First-principles data

Formula & Case & Functional & Remark & Result \\
\hline
amorphous indium gallium zinc oxide with an atomic ratio of In:Ga:Zn = 2:3:1 & O atom (neighbours Ga at 1.81 Å (which has 4 O), Ga at 1.86 Å (4 O), In at 2.12 Å (6 O); 2.06 Å from the defect) at an O vacancy (charge +2; the missing O was bonded to 1 In and 2 Ga; nearest metals Ga at 2.3 Å, Ga at 2.4 Å, In at 2.6 Å, Zn at 2.8 Å and Ga at 3.1 Å), 1 eV broadening, energy scale calibrated to ZnO's measured peak & r²SCAN with half a core hole & not checked against measurements; a learned potential made the glass; includes a lasting rearrangement of the glass & peak cross-section of the O K-edge absorption (1st of 3 peaks) 1.31 Mb; peak cross-section of the O K-edge absorption (2nd of 3 peaks) 0.77 Mb; peak cross-section of the O K-edge absorption (3rd of 3 peaks) 0.50 Mb \\
amorphous indium gallium zinc oxide with an atomic ratio of In:Ga:Zn = 1:4:1 & O atom (neighbours Ga at 1.86 Å (which has 5 O), Ga at 2.05 Å (5 O), In at 2.13 Å (5 O); 1.92 Å from the defect) at an O vacancy (charge +2; the missing O was bonded to 3 Ga; nearest metals Ga at 1.8 Å, Ga at 2.1 Å, Ga at 2.3 Å, In at 2.8 Å and Ga at 3.3 Å), 1 eV broadening, energy scale calibrated to ZnO's measured peak & LAK with a full core hole on r²SCAN geometries & not checked against measurements; a learned potential made the glass; includes a lasting rearrangement of the glass & peak cross-section of the O K-edge absorption (1st of 3 peaks) 1.04 Mb; peak cross-section of the O K-edge absorption (2nd of 3 peaks) 0.62 Mb; peak cross-section of the O K-edge absorption (3rd of 3 peaks) 0.42 Mb \\
amorphous indium gallium zinc oxide with an atomic ratio of In:Ga:Zn = 4:2:3 & O atom (neighbours Ga at 1.85 Å (which has 5 O), Zn at 1.89 Å (4 O), Ga at 1.89 Å (4 O)), defect-free, quenched sample 6, 1 eV broadening, energy scale calibrated to ZnO's measured peak & LAK with a full core hole on r²SCAN geometries & not checked against measurements; a learned potential made the glass & peak cross-section of the O K-edge absorption (1st of 2 peaks) 0.98 Mb; peak cross-section of the O K-edge absorption (2nd of 2 peaks) 1.09 Mb \\
amorphous ternary oxide containing indium and zinc in a mole ratio of 1 to 5 & O atom (neighbours Zn at 1.91 Å (which has 3 O), Zn at 1.98 Å (4 O), Zn at 2.05 Å (4 O), In at 2.27 Å (5 O); 1.65 Å from the defect) at an O vacancy (charge +2; the missing O was bonded to 4 Zn; nearest metals Zn at 1.9 Å, Zn at 2.2 Å, Zn at 2.5 Å, Zn at 2.5 Å and Zn at 3.3 Å), 1 eV broadening, energy scale calibrated to ZnO's measured peak & r²SCAN with half a core hole & not checked against measurements; a learned potential made the glass & peak cross-section of the O K-edge absorption (1st of 4 peaks) 1.19 Mb; peak cross-section of the O K-edge absorption (2nd of 4 peaks) 0.82 Mb; peak cross-section of the O K-edge absorption (3rd of 4 peaks) 0.51 Mb; peak cross-section of the O K-edge absorption (4th of 4 peaks) 0.52 Mb \\
amorphous ternary oxide containing indium and zinc in a mole ratio of 2 to 1 & O atom (of a hydroxyl; neighbours In at 2.21 Å (which has 6 O), In at 2.30 Å (5 O), In at 2.37 Å (6 O); H at 0.970 Å; 0.97 Å from the defect) at interstitial H (charge +1; as a hydroxyl; nearest metals In at 2.6 Å, In at 2.6 Å, In at 2.9 Å, In at 3.4 Å and In at 3.5 Å), 1 eV broadening, energy scale calibrated to ZnO's measured peak & r²SCAN with a full core hole & not checked against measurements; a learned potential made the glass & peak cross-section of the O K-edge absorption (1st of 2 peaks) 1.69 Mb; peak cross-section of the O K-edge absorption (2nd of 2 peaks) 0.76 Mb \\
amorphous ternary oxide containing indium and zinc in a mole ratio of 1 to 2 & O atom (neighbours Zn at 1.97 Å (which has 4 O), Zn at 2.02 Å (4 O), Zn at 2.12 Å (5 O), In at 2.44 Å (6 O)), defect-free, quenched sample 3, 1 eV broadening, energy scale calibrated to ZnO's measured peak & r²SCAN with a full core hole & not checked against measurements; a learned potential made the glass & peak cross-section of the O K-edge absorption (1st of 3 peaks) 1.03 Mb; peak cross-section of the O K-edge absorption (2nd of 3 peaks) 0.65 Mb; peak cross-section of the O K-edge absorption (3rd of 3 peaks) 0.51 Mb \\
underdense amorphous InGaZnO$_4$ of density 4.75 g/cm³ & O atom (neighbours In at 2.08 Å (which has 5 O), In at 2.08 Å (5 O), In at 2.12 Å (5 O)), defect-free, quenched sample 7, 1 eV broadening, energy scale calibrated to ZnO's measured peak & LAK with a full core hole on r²SCAN geometries & not checked against measurements; a learned potential made the glass & peak cross-section of the O K-edge absorption (1st of 3 peaks) 1.35 Mb; peak cross-section of the O K-edge absorption (2nd of 3 peaks) 0.67 Mb; peak cross-section of the O K-edge absorption (3rd of 3 peaks) 0.47 Mb \\
amorphous In-Ga-Zn oxide (In:Ga:Zn = 2:1:2) & O atom (neighbours Zn at 2.05 Å (which has 4 O), In at 2.08 Å (4 O), In at 2.10 Å (6 O), In at 2.17 Å (5 O); 2.25 Å from the defect) at an O vacancy (charge +2; the missing O was bonded to 1 In and 3 Zn; nearest metals Zn at 1.9 Å, Zn at 2.4 Å, Zn at 2.4 Å, In at 2.6 Å and Zn at 3.1 Å), 1 eV broadening, energy scale calibrated to ZnO's measured peak & r²SCAN with a full core hole & not checked against measurements; a learned potential made the glass & peak cross-section of the O K-edge absorption (1st of 2 peaks) 0.99 Mb; peak cross-section of the O K-edge absorption (2nd of 2 peaks) 0.68 Mb \\
amorphous indium gallium zinc oxide with an atomic ratio of In:Ga:Zn = 2:1:3 & O atom (neighbours Zn at 2.10 Å (which has 5 O), In at 2.19 Å (5 O), In at 2.21 Å (5 O), In at 2.48 Å (6 O), In at 2.53 Å (6 O)), defect-free, quenched sample 7, 1 eV broadening, energy scale calibrated to ZnO's measured peak & r²SCAN with half a core hole & not checked against measurements; a learned potential made the glass & peak cross-section of the O K-edge absorption (1st of 2 peaks) 1.11 Mb; peak cross-section of the O K-edge absorption (2nd of 2 peaks) 0.89 Mb \\
amorphous form of Ga$_2$O$_3$ & O atom (neighbours Ga at 1.85 Å (which has 4 O), Ga at 1.87 Å (4 O), Ga at 1.95 Å (5 O); 3.12 Å from the defect) at an O vacancy (charge 0; the missing O was bonded to 3 Ga; nearest metals Ga at 1.6 Å, Ga at 1.7 Å, Ga at 1.8 Å, Ga at 3.2 Å and Ga at 3.4 Å), 1 eV broadening, energy scale calibrated to ZnO's measured peak & r²SCAN with half a core hole & not checked against measurements; a learned potential made the glass & peak cross-section of the O K-edge absorption (1st of 3 peaks) 1.01 Mb; peak cross-section of the O K-edge absorption (2nd of 3 peaks) 1.15 Mb; peak cross-section of the O K-edge absorption (3rd of 3 peaks) 0.51 Mb \\
amorphous ternary oxide containing indium and zinc in a mole ratio of 1 to 1 & O atom (neighbours In at 2.06 Å (which has 5 O), In at 2.08 Å (5 O), In at 2.36 Å (6 O), In at 2.51 Å (6 O)), defect-free, quenched sample 5, 1 eV broadening, energy scale calibrated to ZnO's measured peak & LAK with a full core hole on r²SCAN geometries & not checked against measurements; a learned potential made the glass & peak cross-section of the O K-edge absorption (1st of 3 peaks) 1.08 Mb; peak cross-section of the O K-edge absorption (2nd of 3 peaks) 0.63 Mb; peak cross-section of the O K-edge absorption (3rd of 3 peaks) 0.70 Mb \\
amorphous In-Ga-Zn oxide (In:Ga:Zn = 1:1:4) & O atom (neighbours Ga at 1.91 Å (which has 4 O), Ga at 1.98 Å (4 O), Zn at 2.03 Å (4 O), In at 2.29 Å (5 O); 3.05 Å from the defect) at an O vacancy (charge +2; the missing O was bonded to 2 In and 2 Zn; nearest metals Zn at 2.2 Å, Zn at 2.2 Å, Ga at 2.7 Å, In at 2.8 Å and In at 2.9 Å), 1 eV broadening, energy scale calibrated to ZnO's measured peak & r²SCAN with a full core hole & not checked against measurements; a learned potential made the glass & peak cross-section of the O K-edge absorption (1st of 3 peaks) 1.11 Mb; peak cross-section of the O K-edge absorption (2nd of 3 peaks) 0.74 Mb; peak cross-section of the O K-edge absorption (3rd of 3 peaks) 0.72 Mb \\
amorphous ternary oxide containing gallium and zinc in a mole ratio of 1 to 2 & O atom (neighbours Ga at 1.83 Å (which has 4 O), Ga at 1.87 Å (4 O), Zn at 2.03 Å (4 O)), defect-free, quenched sample 6, 1 eV broadening, energy scale calibrated to ZnO's measured peak & r²SCAN with a full core hole & not checked against measurements; a learned potential made the glass & peak cross-section of the O K-edge absorption (1st of 3 peaks) 1.35 Mb; peak cross-section of the O K-edge absorption (2nd of 3 peaks) 0.62 Mb; peak cross-section of the O K-edge absorption (3rd of 3 peaks) 0.42 Mb \\
amorphous Ga-Zn oxide (Ga:Zn = 5:1) & O atom (neighbours Ga at 1.83 Å (which has 4 O), Ga at 1.87 Å (4 O), Ga at 1.99 Å (5 O)), defect-free, quenched sample 4, 1 eV broadening, energy scale calibrated to ZnO's measured peak & r²SCAN with half a core hole & not checked against measurements; a learned potential made the glass & peak cross-section of the O K-edge absorption (1st of 3 peaks) 1.15 Mb; peak cross-section of the O K-edge absorption (2nd of 3 peaks) 0.91 Mb; peak cross-section of the O K-edge absorption (3rd of 3 peaks) 0.53 Mb \\
amorphous Ga-Zn oxide (Ga:Zn = 2:1) & mean spectrum of 8 random O atoms, defect-free, quenched sample 2, 1 eV broadening, energy scale calibrated to ZnO's measured peak & LAK with a full core hole on r²SCAN geometries & not checked against measurements; a learned potential made the glass & peak cross-section of the O K-edge absorption (the only peak) 1.07 Mb \\
amorphous In-Ga-Zn oxide (In:Ga:Zn = 3:2:1) & O atom (neighbours Ga at 1.90 Å (which has 5 O), In at 2.10 Å (6 O), In at 2.15 Å (6 O)), defect-free, quenched sample 3, 1 eV broadening, energy scale calibrated to ZnO's measured peak & r²SCAN with half a core hole & not checked against measurements; a learned potential made the glass & peak cross-section of the O K-edge absorption (1st of 2 peaks) 0.92 Mb; peak cross-section of the O K-edge absorption (2nd of 2 peaks) 0.99 Mb \\
amorphous ternary oxide containing indium and zinc in a mole ratio of 1 to 3 & O atom (neighbours Zn at 1.87 Å (which has 3 O), Zn at 2.02 Å (4 O), Zn at 2.08 Å (4 O), In at 2.26 Å (5 O); 1.49 Å from the defect) at an O vacancy (charge +2; the missing O was bonded to 1 In and 3 Zn; nearest metals Zn at 2.1 Å, Zn at 2.1 Å, In at 2.5 Å, Zn at 2.8 Å and In at 3.3 Å), 1 eV broadening, energy scale calibrated to ZnO's measured peak & r²SCAN with a full core hole & not checked against measurements; a learned potential made the glass & peak cross-section of the O K-edge absorption (1st of 4 peaks) 1.38 Mb; peak cross-section of the O K-edge absorption (2nd of 4 peaks) 0.73 Mb; peak cross-section of the O K-edge absorption (3rd of 4 peaks) 0.46 Mb; peak cross-section of the O K-edge absorption (4th of 4 peaks) 0.49 Mb \\
amorphous indium gallium zinc oxide with an atomic ratio of In:Ga:Zn = 1:3:2 & O atom (neighbours Ga at 1.86 Å (which has 5 O), Ga at 1.86 Å (5 O), Ga at 2.05 Å (6 O)), defect-free, quenched sample 5, 1 eV broadening, energy scale calibrated to ZnO's measured peak & LAK with a full core hole on r²SCAN geometries & not checked against measurements; a learned potential made the glass & peak cross-section of the O K-edge absorption (1st of 2 peaks) 0.89 Mb; peak cross-section of the O K-edge absorption (2nd of 2 peaks) 0.92 Mb \\
amorphous indium gallium zinc oxide with an atomic ratio of In:Ga:Zn = 5:1:6 & O atom (neighbours In at 2.09 Å (which has 6 O), In at 2.10 Å (6 O), In at 2.23 Å (6 O)), defect-free, quenched sample 6, 1 eV broadening, energy scale calibrated to ZnO's measured peak & r²SCAN with half a core hole & not checked against measurements; a learned potential made the glass & peak cross-section of the O K-edge absorption (1st of 4 peaks) 1.09 Mb; peak cross-section of the O K-edge absorption (2nd of 4 peaks) 0.75 Mb; peak cross-section of the O K-edge absorption (3rd of 4 peaks) 1.01 Mb; peak cross-section of the O K-edge absorption (4th of 4 peaks) 0.46 Mb \\
amorphous indium gallium zinc oxide with an atomic ratio of In:Ga:Zn = 3:1:1 & O atom (neighbours In at 1.99 Å (which has 4 O), In at 2.12 Å (5 O), In at 2.13 Å (6 O)), defect-free, quenched sample 6, 1 eV broadening, energy scale calibrated to ZnO's measured peak & LAK with a full core hole on r²SCAN geometries & not checked against measurements; a learned potential made the glass & peak cross-section of the O K-edge absorption (1st of 3 peaks) 0.91 Mb; peak cross-section of the O K-edge absorption (2nd of 3 peaks) 0.76 Mb; peak cross-section of the O K-edge absorption (3rd of 3 peaks) 0.44 Mb \\
amorphous In-Ga oxide (In:Ga = 3:1) & O atom (neighbours In at 2.14 Å (which has 4 O), In at 2.21 Å (6 O), In at 2.27 Å (5 O), In at 2.27 Å (6 O); 2.16 Å from the defect) at an O vacancy (charge +2; the missing O was bonded to 3 In and 1 Ga; nearest metals In at 2.1 Å, In at 2.2 Å, In at 2.6 Å, Ga at 2.6 Å and In at 3.6 Å), 1 eV broadening, energy scale calibrated to ZnO's measured peak & r²SCAN with a full core hole & not checked against measurements; a learned potential made the glass & peak cross-section of the O K-edge absorption (1st of 2 peaks) 1.25 Mb; peak cross-section of the O K-edge absorption (2nd of 2 peaks) 0.91 Mb \\
amorphous ternary oxide containing indium and gallium in a mole ratio of 2 to 1 & O atom (of a hydroxyl; neighbours In at 2.09 Å (which has 5 O), In at 2.14 Å (6 O), In at 2.55 Å (6 O); H at 0.992 Å; 0.99 Å from the defect) at interstitial H (charge +1; as a hydroxyl; nearest metals In at 2.5 Å, In at 2.5 Å, In at 2.8 Å, In at 3.0 Å and In at 3.1 Å), 1 eV broadening, energy scale calibrated to ZnO's measured peak & r²SCAN with a full core hole & not checked against measurements; a learned potential made the glass & peak cross-section of the O K-edge absorption (1st of 3 peaks) 0.75 Mb; peak cross-section of the O K-edge absorption (2nd of 3 peaks) 1.36 Mb; peak cross-section of the O K-edge absorption (3rd of 3 peaks) 1.11 Mb \\
amorphous ternary oxide containing gallium and zinc in a mole ratio of 1 to 5 & mean spectrum of 8 random O atoms, defect-free, quenched sample 1, 1 eV broadening, energy scale calibrated to ZnO's measured peak & LAK with a full core hole on r²SCAN geometries & not checked against measurements; a learned potential made the glass & peak cross-section of the O K-edge absorption (the only peak) 1.04 Mb \\
amorphous indium gallium zinc oxide with an atomic ratio of In:Ga:Zn = 1:3:6 & O atom (of a hydroxyl; neighbours Ga at 1.86 Å (which has 4 O), Zn at 1.97 Å (4 O); H at 1.018 Å; 1.02 Å from the defect) at interstitial H (charge +1; as a hydroxyl; nearest metals Ga at 2.2 Å, Zn at 2.3 Å, Zn at 2.3 Å, Zn at 2.7 Å and Zn at 2.8 Å), 1 eV broadening, energy scale calibrated to ZnO's measured peak & r²SCAN with half a core hole & not checked against measurements; a learned potential made the glass; includes a lasting rearrangement of the glass & peak cross-section of the O K-edge absorption (1st of 4 peaks) 1.28 Mb; peak cross-section of the O K-edge absorption (2nd of 4 peaks) 1.18 Mb; peak cross-section of the O K-edge absorption (3rd of 4 peaks) 0.84 Mb; peak cross-section of the O K-edge absorption (4th of 4 peaks) 0.53 Mb \\
amorphous indium gallium zinc oxide with an atomic ratio of In:Ga:Zn = 4:1:1 & mean spectrum of 8 random O atoms, defect-free, quenched sample 6, 1 eV broadening, energy scale calibrated to ZnO's measured peak & r²SCAN with half a core hole & not checked against measurements; a learned potential made the glass & peak cross-section of the O K-edge absorption (1st of 3 peaks) 0.93 Mb; peak cross-section of the O K-edge absorption (2nd of 3 peaks) 0.93 Mb; peak cross-section of the O K-edge absorption (3rd of 3 peaks) 0.90 Mb \\
amorphous form of In$_2$O$_3$ & O atom (of a hydroxyl; neighbours In at 2.14 Å (which has 5 O), In at 2.28 Å (5 O), In at 2.34 Å (6 O); H at 1.027 Å; 1.03 Å from the defect) at interstitial H (charge +1; as a hydroxyl; nearest metals In at 2.6 Å, In at 2.7 Å, In at 2.7 Å, In at 2.9 Å and In at 2.9 Å), 1 eV broadening, energy scale calibrated to ZnO's measured peak & r²SCAN with half a core hole & not checked against measurements; a learned potential made the glass & peak cross-section of the O K-edge absorption (1st of 2 peaks) 0.69 Mb; peak cross-section of the O K-edge absorption (2nd of 2 peaks) 1.50 Mb \\
amorphous indium gallium zinc oxide with an atomic ratio of In:Ga:Zn = 10:1:1 & O atom (neighbours Zn at 2.05 Å (which has 4 O), In at 2.07 Å (5 O), In at 2.22 Å (6 O), In at 2.40 Å (6 O)), defect-free, quenched sample 6, 1 eV broadening, energy scale calibrated to ZnO's measured peak & r²SCAN with half a core hole & not checked against measurements; a learned potential made the glass & peak cross-section of the O K-edge absorption (1st of 3 peaks) 1.11 Mb; peak cross-section of the O K-edge absorption (2nd of 3 peaks) 0.79 Mb; peak cross-section of the O K-edge absorption (3rd of 3 peaks) 0.51 Mb \\
amorphous In-Ga-Zn oxide (In:Ga:Zn = 5:1:3) & O atom (neighbours Zn at 2.03 Å (which has 5 O), Zn at 2.06 Å (5 O), In at 2.08 Å (5 O), In at 2.32 Å (5 O)), defect-free, quenched sample 6, 1 eV broadening, energy scale calibrated to ZnO's measured peak & r²SCAN with half a core hole & not checked against measurements; a learned potential made the glass & peak cross-section of the O K-edge absorption (1st of 5 peaks) 0.99 Mb; peak cross-section of the O K-edge absorption (2nd of 5 peaks) 0.79 Mb; peak cross-section of the O K-edge absorption (3rd of 5 peaks) 0.88 Mb; peak cross-section of the O K-edge absorption (4th of 5 peaks) 0.54 Mb; peak cross-section of the O K-edge absorption (5th of 5 peaks) 0.53 Mb \\
amorphous indium gallium zinc oxide with an atomic ratio of In:Ga:Zn = 3:1:2 & O atom (neighbours Ga at 1.87 Å (which has 4 O), Zn at 2.19 Å (4 O), In at 2.31 Å (5 O), In at 2.35 Å (5 O); 2.79 Å from the defect) at an O vacancy (charge +2; the missing O was bonded to 3 In and 1 Zn; nearest metals In at 2.4 Å, In at 2.4 Å, In at 2.4 Å, Zn at 2.9 Å and In at 3.2 Å), 1 eV broadening, energy scale calibrated to ZnO's measured peak & r²SCAN with half a core hole & not checked against measurements; a learned potential made the glass & peak cross-section of the O K-edge absorption (1st of 3 peaks) 1.19 Mb; peak cross-section of the O K-edge absorption (2nd of 3 peaks) 0.59 Mb; peak cross-section of the O K-edge absorption (3rd of 3 peaks) 0.53 Mb \\
amorphous In-Ga-Zn oxide (In:Ga:Zn = 1:1:2) & O atom (neighbours Zn at 1.91 Å (which has 4 O), Zn at 1.93 Å (4 O), In at 2.06 Å (5 O)), defect-free, quenched sample 7, 1 eV broadening, energy scale calibrated to ZnO's measured peak & LAK with a full core hole on r²SCAN geometries & not checked against measurements; a learned potential made the glass & peak cross-section of the O K-edge absorption (1st of 4 peaks) 0.97 Mb; peak cross-section of the O K-edge absorption (2nd of 4 peaks) 0.59 Mb; peak cross-section of the O K-edge absorption (3rd of 4 peaks) 0.47 Mb; peak cross-section of the O K-edge absorption (4th of 4 peaks) 0.52 Mb \\
amorphous ternary oxide containing indium and gallium in a mole ratio of 1 to 2 & O atom (neighbours Ga at 1.82 Å (which has 4 O), In at 2.06 Å (5 O), In at 2.12 Å (6 O)), defect-free, quenched sample 6, 1 eV broadening, energy scale calibrated to ZnO's measured peak & LAK with a full core hole on r²SCAN geometries & not checked against measurements; a learned potential made the glass & peak cross-section of the O K-edge absorption (the only peak) 1.00 Mb \\
amorphous ternary oxide containing indium and zinc in a mole ratio of 5 to 1 & O atom (neighbours In at 2.12 Å (which has 5 O), In at 2.18 Å (5 O), In at 2.18 Å (6 O), In at 2.24 Å (6 O)), defect-free, quenched sample 5, 1 eV broadening, energy scale calibrated to ZnO's measured peak & LAK with a full core hole on r²SCAN geometries & not checked against measurements; a learned potential made the glass & peak cross-section of the O K-edge absorption (1st of 2 peaks) 1.07 Mb; peak cross-section of the O K-edge absorption (2nd of 2 peaks) 0.75 Mb \\